Formula	Space group	System	Theory	Result
RbGeP	R3m	-	PET-OMat-S (machine-learned potential)	lowest zone-center optical phonon frequency (negative if imaginary) 67.60 cm-1; average κ_L at room temperature 4.009 W/mK; phonon thermal conductivity perpendicular to the c-axis at room temperature 4.948 W/mK; c-axis κ_lat at room temperature 2.131 W/mK; κ_l,avg (300 K, no isotope scattering) 4.168 W/mK
cubic MnZrF6	-	-1% biaxial strain in the (001) plane	r2SCAN meta-GGA	lowest zone-center optical phonon frequency (negative if imaginary) -59.66 cm-1